Computed values

r2SCAN on r2SCAN+rVV10 geometries gives the reaction Si-H + HBr → Si-Br + H2 of one molecule with one Si-H bond in a-SiCN:H with 39 at.% H (modeled as Si36N22C28H54) (3-bond average, typical sites) (remark: the same calculation in r2SCAN+rVV10 missed its lab check on reaction energies; the glass is a bond-switching model) a net reaction energy (zero at infinitely separated molecule and glass, byproduct evolved as free gas, exothermic negative) of -0.58 eV.

r2SCAN meta-GGA predicts that the point defect Ge_{i} in diamond cubic Si (lowest-energy configuration for each charge state) has a P_min (q = 0), lowest principal value of the elastic dipole tensor P_ij (P > 0 for expansion) of 4.3 eV, a middle principal value of the elastic dipole tensor P_ij at q = 0 (positive = expands the crystal) of 7.0 eV and an elastic dipole tensor, max. principal value (q = 0, > 0 for expansion) of 16.1 eV.

r2SCAN meta-GGA gives a free-standing 0.75 nm diameter [100] nanowire of Cu (Fm-3m) (14-atom repeat unit) a Fermi-level DOS per atom of 0.421 states/(eV atom).

LAK with a full core hole on r2SCAN geometries gives an O atom (neighbours Ga at 1.84 Å (which has 4 O), Zn at 1.94 Å (4 O), In at 2.08 Å (5 O); 3.29 Å from the defect) at an O vacancy (charge 0; the missing O was bonded to 1 In, 1 Ga and 1 Zn; nearest metals Zn at 1.6 Å, Ga at 1.8 Å, In at 2.5 Å, Zn at 2.6 Å and In at 3.1 Å) in reduced-density amorphous InGaZnO4 (ρ = 5.24 g cm⁻³) (convolved with a 1 eV broadening function, energies calibrated on the observed peak of ZnO) (remark: not checked against measurements; a learned potential made the glass) an oxygen K-edge photoabsorption cross section at peak 1 of 2 of 1.28 Mb and an absolute height of the 2nd of 2 peaks in the oxygen K-edge absorption spectrum of 0.41 Mb.